Simulation summary

Compound; Symmetry; Theory; Result
La-Ir-Au compound La3IrAu; #63; DFT-r2SCAN; "Vzz(Ir) 6.74 ×10²¹ V/m²; (Vxx − Vyy)/Vzz at the Ir site 0.92; Ir quadrupolar coupling magnitude 133 MHz; highest ν_NQR(Ir) 75.3 MHz; Vzz(Au) -26.5 ×10²¹ V/m²; (Vxx − Vyy)/Vzz at the Au site 0.12"
Ba-Cu-In compound Ba8CuIn2; #12; DFT-r2SCAN; "Vzz(Cu) 1.72 ×10²¹ V/m²; (Vxx − Vyy)/Vzz at the Cu site 0.07; Cu quadrupolar coupling magnitude 9.16 MHz; highest ν_NQR(Cu) 4.58 MHz; Vzz(In) -6.63 ×10²¹ V/m²; (Vxx − Vyy)/Vzz at the In site 0.88"
Ti-Ir-Ga compound Ti5IrGa2; #139; DFT-r2SCAN; "Vzz(Ir) 24.8 ×10²¹ V/m²; (Vxx − Vyy)/Vzz at the Ir site 0.00; Ir quadrupolar coupling magnitude 489 MHz; highest ν_NQR(Ir) 245 MHz"
BiFe2OsO8; Cmmm; r2SCAN+U; "Vzz(Os) -28.9 ×10²¹ V/m²; (Vxx − Vyy)/Vzz at the Os site 0.12; Os quadrupolar coupling magnitude 602 MHz; highest ν_NQR(Os) 302 MHz"
Zr-Cr-Pt compound Zr2CrPt9; #123; DFT-r2SCAN; "Vzz(Cr) -2.14 ×10²¹ V/m²; (Vxx − Vyy)/Vzz at the Cr site 0.00"
C4H12FNO4Os; #39; r2SCAN+rVV10; "Vzz(Os) 7.88 ×10²¹ V/m²; (Vxx − Vyy)/Vzz at the Os site 0.45"
CsNaHgTe2 (cesium sodium mercury telluride); #119; r2SCAN+rVV10; "Vzz(Hg) 1.84 ×10²¹ V/m²; (Vxx − Vyy)/Vzz at the Hg site 0.00; Hg quadrupolar coupling magnitude 17.3 MHz; highest ν_NQR(Hg) 8.63 MHz"
Y-Pt-Sn compound YPt2Sn; #63; DFT-r2SCAN; "Vzz(Pt) -23.1 ×10²¹ V/m²; (Vxx − Vyy)/Vzz at the Pt site 0.86"
Nb-Fe-Ir compound NbFe2Ir; #123; DFT-r2SCAN; "Vzz(Ir) 4.86 ×10²¹ V/m²; (Vxx − Vyy)/Vzz at the Ir site 0.00; Ir quadrupolar coupling magnitude 96.0 MHz; highest ν_NQR(Ir) 48.0 MHz"
Bi3IrS6 (bismuth iridium sulfide); #11; r2SCAN+rVV10; "Vzz(Ir) -12.2 ×10²¹ V/m²; (Vxx − Vyy)/Vzz at the Ir site 0.59; Ir quadrupolar coupling magnitude 240 MHz; highest ν_NQR(Ir) 127 MHz"
Co-Ni-Pt compound Co3NiPt4; #139; DFT-r2SCAN; "Vzz(Pt) 8.55 ×10²¹ V/m²; (Vxx − Vyy)/Vzz at the Pt site 0.17"
BaMg9Au2; I41/amd; DFT-r2SCAN; "Vzz(Au) 8.72 ×10²¹ V/m²; (Vxx − Vyy)/Vzz at the Au site 0.84"
Sr2IrSi2 (strontium iridium silicide); #12; DFT-r2SCAN; "Vzz(Ir) -9.20 ×10²¹ V/m²; (Vxx − Vyy)/Vzz at the Ir site 0.86; Ir quadrupolar coupling magnitude 182 MHz; highest ν_NQR(Ir) 101 MHz"
Sr3IrGe3 (strontium iridium germanide); #63; DFT-r2SCAN; "Vzz(Ir) 17.7 ×10²¹ V/m²; (Vxx − Vyy)/Vzz at the Ir site 0.71; Ir quadrupolar coupling magnitude 350 MHz; highest ν_NQR(Ir) 189 MHz"
Ti-Pd-Au compound Ti2Pd8Au; #12; DFT-r2SCAN; "Vzz(Au) -6.42 ×10²¹ V/m²; (Vxx − Vyy)/Vzz at the Au site 0.69"
MgIrTlH6; P312; DFT-r2SCAN; "Vzz(Ir) 5.55 ×10²¹ V/m²; (Vxx − Vyy)/Vzz at the Ir site 0.00"